{"compound": "Sr3CaCu2Sb2", "space_group": "P-4m2, no. 115", "method": "PBEsol", "shear modulus (Hill average) [GPa]": 23.92, "Young's modulus (Hill average) [GPa]": 58.76, "highest zone-centre vibration of the computed cell [cm⁻¹]": 170.0, "energy of mixing from Sr2CuSb and Ca2CuSb in the Fm-3m structure [meV/atom]": 8.162, "Poisson's ratio (Hill average)": 0.228, "longitudinal speed of sound in a polycrystal [km/s]": 3.678}
{"compound": "TiNiAl2", "space_group": "Cmcm, no. 63", "method": "MEAM (force field)", "remark": "doubtful: it relaxed to a cell whose proportions differ from the given one's by over 8%", "shear modulus (Hill average) [GPa]": 65.30, "Young's modulus (Hill average) [GPa]": 170.7, "Poisson's ratio (Hill average)": 0.307, "longitudinal speed of sound in a polycrystal [km/s]": 7.136, "transverse speed of sound in a polycrystal [km/s]": 3.765, "elastic Debye temperature [K]": 514.3}
{"compound": "Nb3VIr4", "space_group": "I4/mmm, no. 139", "method": "PET-OMAD-S (machine-learned potential)", "shear modulus (Hill average) [GPa]": 100.2, "Young's modulus (Hill average) [GPa]": 266.9, "highest zone-centre vibration of the computed cell [cm⁻¹]": 246.8, "energy of mixing from NbIr and VIr in the P4/mmm structure [meV/atom]": 23.50, "Poisson's ratio (Hill average)": 0.332, "longitudinal speed of sound in a polycrystal [km/s]": 5.131}
{"compound": "Zr2VCN2", "space_group": "Imm2", "method": "MACE-MPA-0 (machine-learned potential)", "shear modulus (Hill average) [GPa]": 124.9, "Young's modulus (Hill average) [GPa]": 316.0, "Poisson's ratio (Hill average)": 0.265, "longitudinal speed of sound in a polycrystal [km/s]": 7.680, "transverse speed of sound in a polycrystal [km/s]": 4.343, "elastic Debye temperature [K]": 638.5}
{"compound": "HfZr2NbN4", "space_group": "R3m", "method": "MACE-MPA-0 (machine-learned potential)", "shear modulus (Hill average) [GPa]": 115.8, "Young's modulus (Hill average) [GPa]": 304.0, "elastic constant C11 [GPa]": 413.9, "elastic constant C12 [GPa]": 180.2, "elastic constant C13 [GPa]": 211.4, "elastic constant C33 [GPa]": 392.0}
{"compound": "TiFe2Si", "space_group": "Fm-3m", "method": "vdW-DF2", "shear modulus (Hill average) [GPa]": 125.8, "Young's modulus (Hill average) [GPa]": 311.9, "elastic constant C11 [GPa]": 379.6, "elastic constant C12 [GPa]": 109.8, "elastic constant C44 [GPa]": 120.1, "Poisson's ratio (Hill average)": 0.240}
{"compound": "SrTl2O2", "space_group": "R-3m, no. 166", "method": "rev-vdW-DF2", "remark": "doubtful: it relaxed to a cell whose proportions differ from the given one's by over 8%", "shear modulus (Hill average) [GPa]": 19.42, "Young's modulus (Hill average) [GPa]": 49.44, "Poisson's ratio (Hill average)": 0.273}
{"compound": "Ca2Pd3Ga", "space_group": "R-3m", "method": "PET-MAD-S 1.6 (machine-learned potential)", "shear modulus (Hill average) [GPa]": 37.78, "Young's modulus (Hill average) [GPa]": 99.12, "elastic constant C11 [GPa]": 152.4, "elastic constant C12 [GPa]": 54.56, "elastic constant C13 [GPa]": 51.26, "elastic constant C33 [GPa]": 172.0}
{"compound": "InSbSe", "space_group": "Cm, no. 8", "method": "PET-OMat-S+D3(BJ) (machine-learned potential)", "shear modulus (Hill average) [GPa]": 10.67, "Young's modulus (Hill average) [GPa]": 27.23, "Poisson's ratio (Hill average)": 0.276}
{"compound": "WNi3Ru", "space_group": "Cm", "method": "PET-OMat-S (machine-learned potential)", "shear modulus (Hill average) [GPa]": 96.14, "Young's modulus (Hill average) [GPa]": 254.5, "highest zone-centre vibration of the computed cell [cm⁻¹]": 241.4, "energy of mixing from WNi4 and WRu4 in the I4/m structure [meV/atom]": 45.92, "Poisson's ratio (Hill average)": 0.324, "longitudinal speed of sound in a polycrystal [km/s]": 5.470}
{"compound": "Sc5Se4S", "space_group": "Immm", "method": "PET-MAD-S 1.6 (machine-learned potential)", "shear modulus (Hill average) [GPa]": 48.56, "Young's modulus (Hill average) [GPa]": 123.4, "Poisson's ratio (Hill average)": 0.271, "longitudinal speed of sound in a polycrystal [km/s]": 5.665, "transverse speed of sound in a polycrystal [km/s]": 3.176, "elastic Debye temperature [K]": 389.3}
{"compound": "PdAuCu3", "space_group": "C2/c, no. 15", "method": "EAM (force field)", "shear modulus (Hill average) [GPa]": 28.98, "Young's modulus (Hill average) [GPa]": 80.76, "Poisson's ratio (Hill average)": 0.393, "longitudinal speed of sound in a polycrystal [km/s]": 3.693, "transverse speed of sound in a polycrystal [km/s]": 1.548, "elastic Debye temperature [K]": 218.6}
{"compound": "Ca2H3F", "space_group": "Pmc21, no. 26", "method": "SevenNet-l3i5+D3(BJ) (machine-learned potential)", "shear modulus (Hill average) [GPa]": 26.51, "Young's modulus (Hill average) [GPa]": 68.61, "highest zone-centre vibration of the computed cell [cm⁻¹]": 1138, "energy of mixing from CaF2 and CaH2 in the Pnma structure [meV/atom]": 49.12, "Poisson's ratio (Hill average)": 0.294, "longitudinal speed of sound in a polycrystal [km/s]": 6.204}
{"compound": "Ga2AlAsTe3", "space_group": "Cm, no. 8", "method": "PBEsol", "shear modulus (Hill average) [GPa]": 24.32, "Young's modulus (Hill average) [GPa]": 60.91, "Poisson's ratio (Hill average)": 0.252, "longitudinal speed of sound in a polycrystal [km/s]": 3.732, "transverse speed of sound in a polycrystal [km/s]": 2.149, "elastic Debye temperature [K]": 233.7}
{"compound": "Ta4Cu3", "space_group": "P6/mmm", "method": "EAM (force field)", "shear modulus (Hill average) [GPa]": 25.73, "Young's modulus (Hill average) [GPa]": 72.18, "elastic constant C11 [GPa]": 209.8, "elastic constant C12 [GPa]": 106.8, "elastic constant C13 [GPa]": 61.37, "elastic constant C33 [GPa]": 230.8}
{"compound": "Hf2TiNbN4", "space_group": "I-4m2", "method": "MACE-MPA-0 (machine-learned potential)", "shear modulus (Hill average) [GPa]": 114.4, "Young's modulus (Hill average) [GPa]": 301.8, "elastic constant C11 [GPa]": 523.2, "elastic constant C12 [GPa]": 154.0, "elastic constant C13 [GPa]": 157.5, "elastic constant C33 [GPa]": 518.1}
{"compound": "LiMnCl3", "space_group": "R-3", "method": "PBEsol", "shear modulus (Hill average) [GPa]": 15.45, "Young's modulus (Hill average) [GPa]": 40.47, "elastic constant C11 [GPa]": 59.07, "elastic constant C12 [GPa]": 26.99, "elastic constant C13 [GPa]": 22.74, "elastic constant C33 [GPa]": 56.05}
{"compound": "CsTl4I5", "space_group": "Immm, no. 71", "method": "PET-OMat-S (machine-learned potential)", "shear modulus (Hill average) [GPa]": 4.91, "Young's modulus (Hill average) [GPa]": 12.92, "Poisson's ratio (Hill average)": 0.315, "longitudinal speed of sound in a polycrystal [km/s]": 1.825, "transverse speed of sound in a polycrystal [km/s]": 0.948, "elastic Debye temperature [K]": 86.82}
{"compound": "V4Co4Si3Ge", "space_group": "P-43m, no. 215", "method": "SevenNet-l3i5 (machine-learned potential)", "shear modulus (Hill average) [GPa]": 38.75, "Young's modulus (Hill average) [GPa]": 109.5, "highest zone-centre vibration of the computed cell [cm⁻¹]": 361.8, "energy of mixing from VCoSi and VCoGe in the F-43m structure [meV/atom]": -1.669, "Poisson's ratio (Hill average)": 0.412, "longitudinal speed of sound in a polycrystal [km/s]": 6.553}
{"compound": "Sr2GaNbO6", "space_group": "I4/m", "method": "PBEsol", "shear modulus (Hill average) [GPa]": 58.44, "Young's modulus (Hill average) [GPa]": 157.4, "elastic constant C11 [GPa]": 288.4, "elastic constant C12 [GPa]": 88.38, "elastic constant C13 [GPa]": 125.3}
{"compound": "Ag2HgGeSOTe2", "space_group": "P1, no. 1", "method": "r²SCAN", "remark": "doubtful: it relaxed to a cell whose proportions differ from the given one's by over 8%", "shear modulus (Hill average) [GPa]": 11.77, "Young's modulus (Hill average) [GPa]": 32.03, "highest zone-centre vibration of the computed cell [cm⁻¹]": 650.7, "energy of mixing from Ag2HgGeS2Te2 and Ag2HgGeO2Te2 in the C2 structure [meV/atom]": 32.19, "Poisson's ratio (Hill average)": 0.360, "longitudinal speed of sound in a polycrystal [km/s]": 2.828}
{"compound": "BaCuBi", "space_group": "P-6m2, no. 187", "method": "PET-MAD-S 1.6 (machine-learned potential)", "shear modulus (Hill average) [GPa]": 27.91, "Young's modulus (Hill average) [GPa]": 69.59, "elastic constant C11 [GPa]": 91.48, "elastic constant C12 [GPa]": 29.63, "elastic constant C13 [GPa]": 24.37, "elastic constant C33 [GPa]": 75.26}
{"compound": "Sc2AsPO8", "space_group": "Amm2, no. 38", "method": "GAM", "shear modulus (Hill average) [GPa]": 53.13, "Young's modulus (Hill average) [GPa]": 131.7, "highest zone-centre vibration of the computed cell [cm⁻¹]": 1074, "energy of mixing from ScPO4 and ScAsO4 in the Cmcm structure [meV/atom]": 7.601, "Poisson's ratio (Hill average)": 0.239, "longitudinal speed of sound in a polycrystal [km/s]": 6.651}
{"compound": "MgSeO4", "space_group": "I-4, no. 82", "method": "PBEsol", "shear modulus (Hill average) [GPa]": 6.67, "Young's modulus (Hill average) [GPa]": 16.96, "elastic constant C11 [GPa]": 27.05, "elastic constant C12 [GPa]": -0.03, "elastic constant C13 [GPa]": 10.12}
{"compound": "Nb12BiSb3", "space_group": "Fm-3, no. 202", "method": "PET-MAD-S 1.6 (machine-learned potential)", "shear modulus (Hill average) [GPa]": 82.43, "Young's modulus (Hill average) [GPa]": 209.1, "highest zone-centre vibration of the computed cell [cm⁻¹]": 222.1, "energy of mixing from Nb3Bi and Nb3Sb in the Pm-3n structure [meV/atom]": -1.357, "Poisson's ratio (Hill average)": 0.268, "longitudinal speed of sound in a polycrystal [km/s]": 5.266}
{"compound": "Ta3W4", "space_group": "I4/mmm", "method": "EAM (force field)", "shear modulus (Hill average) [GPa]": 110.7, "Young's modulus (Hill average) [GPa]": 289.7, "elastic constant C11 [GPa]": 373.1, "elastic constant C12 [GPa]": 188.6, "elastic constant C13 [GPa]": 191.4, "elastic constant C33 [GPa]": 375.7}
{"compound": "Ag3AlGa2S6", "space_group": "P31m", "method": "HSE06", "shear modulus (Hill average) [GPa]": 26.90, "Young's modulus (Hill average) [GPa]": 72.44, "energy of mixing from AgAlS2 and AgGaS2 in the P3m1 structure [meV/atom]": 1.098, "Poisson's ratio (Hill average)": 0.346, "longitudinal speed of sound in a polycrystal [km/s]": 4.765, "transverse speed of sound in a polycrystal [km/s]": 2.310}
{"compound": "ScNbCo2", "space_group": "P4/mmm, no. 123", "method": "PET-OMat-S (machine-learned potential)", "shear modulus (Hill average) [GPa]": 60.78, "Young's modulus (Hill average) [GPa]": 155.9, "elastic constant C11 [GPa]": 195.3, "elastic constant C12 [GPa]": 82.44, "elastic constant C13 [GPa]": 78.15, "elastic constant C33 [GPa]": 208.8}
{"compound": "Pb2Zr3O8", "space_group": "C2/m, no. 12", "method": "MACE-MPA-0 (machine-learned potential)", "shear modulus (Hill average) [GPa]": 27.59, "Young's modulus (Hill average) [GPa]": 73.96, "highest zone-centre vibration of the computed cell [cm⁻¹]": 593.6, "Poisson's ratio (Hill average)": 0.340, "longitudinal speed of sound in a polycrystal [km/s]": 4.244, "transverse speed of sound in a polycrystal [km/s]": 2.088}
{"compound": "V8Sn", "space_group": "I4/mmm, no. 139", "method": "PET-OMAD-S (machine-learned potential)", "shear modulus (Hill average) [GPa]": 46.22, "Young's modulus (Hill average) [GPa]": 126.4, "elastic constant C11 [GPa]": 217.5, "elastic constant C12 [GPa]": 131.0, "elastic constant C13 [GPa]": 120.3, "elastic constant C33 [GPa]": 250.4}
{"compound": "TaPt2Ni", "space_group": "Pmmn, no. 59", "method": "EAM (force field)", "shear modulus (Hill average) [GPa]": 49.75, "Young's modulus (Hill average) [GPa]": 138.0, "Poisson's ratio (Hill average)": 0.387, "longitudinal speed of sound in a polycrystal [km/s]": 3.877, "transverse speed of sound in a polycrystal [km/s]": 1.665, "elastic Debye temperature [K]": 229.3}
{"compound": "Co7Ag3", "space_group": "Amm2, no. 38", "method": "PET-OMat-S (machine-learned potential)", "shear modulus (Hill average) [GPa]": 35.79, "Young's modulus (Hill average) [GPa]": 97.96, "Poisson's ratio (Hill average)": 0.368, "longitudinal speed of sound in a polycrystal [km/s]": 4.310, "transverse speed of sound in a polycrystal [km/s]": 1.967, "elastic Debye temperature [K]": 279.2}